Computed values

Compound; Symmetry; System; Theory; Remark; Result
diffusion of the pair of substitutional Si and a vacancy on Ni sites along the Σ9 (221)[1-10] symmetric tilt grain boundary in CsCl-type NiAl; -; -; RPBE; "not checked against measurements; a path might leave an antisite behind; a lower path may exist"; "Em along [1-10] 2.05 eV; Em along [11-4] 2.44 eV"
hexagonal lanthanum oxide; -; Au hopping between interstitial positions, path: the lowest for long-range travel within one plane, charge +1; PBEsol; not checked against measurements; migration barrier Em 0.28 eV
TiN; Fm-3m; Sn migration by the vacancy mechanism, on N's site, paired with a vacancy of N; optB86b-vdW on r²SCAN geometries; "not checked against measurements; activation energies built on it missed their lab check"; "migration barrier in all three dimensions 3.08 eV; energy of the highest solute–vacancy exchange transition state above the lowest-energy solute–vacancy pair 1.72 eV"
TiC; Fm-3m; Be migration by the interstitial mechanism; PBEsol on r²SCAN geometries; not checked against measurements; "migration barrier in all three dimensions 2.09 eV; solution energy at the highest saddle point, relative to bulk Be 4.45 eV"
TaN; P-6m2; Pd migration by the vacancy mechanism, on N's site, paired with a vacancy of N; RPBE on r²SCAN geometries; "not checked against measurements; activation energies built on it missed their lab check"; "migration energy in the (001) plane 3.59 eV; upper bound on the 3D migration barrier 4.20 eV; energy of the highest solute–vacancy exchange transition state above the lowest-energy solute–vacancy pair 0.98 eV"
Mo2C; Pbcn; Mn migration by the interstitial mechanism, axes a < c < b; PBEsol on r²SCAN geometries; "not checked against measurements; a lower path may be missing"; "Em along [001] 1.00 eV; migration barrier in all three dimensions 1.00 eV; solution energy at the highest saddle point, relative to bulk Mn 4.78 eV"
trigonal divanadium nitride; #162; Ag hopping between interstitial positions; PBEsol on r²SCAN geometries; not checked against measurements; "migration energy in the (001) plane 1.58 eV; migration barrier in all three dimensions 3.23 eV; solution energy at the highest saddle point, relative to bulk Ag 8.51 eV"
NiSi2; Fm-3m; Ti migration by the interstitial mechanism; optB86b-vdW on r²SCAN geometries; "not checked against measurements; a lower path may be missing"; "migration barrier in all three dimensions 4.57 eV; solution energy at the highest saddle point, relative to bulk Ti 3.92 eV"